Calculated properties

When an inhibitor layer of aniline (bound by aniline → C6H6N* + H*, opening a bond of the surface) on dimerized Si(100)-(2×1) slab bearing one NH2 per dimer along one side of the row and one H per dimer along the other (1.18 nm² supercell) is calculated with rev-vdW-DF2//r²SCAN+rVV10 (remark: r2SCAN+rVV10 missed its lab check on layers' densities and losses; this layer may not form), the saturation coverage θ_sat (filled until no sites remain or further molecules gain over 0.5 eV less than the first) is 2.5 molecules per nm².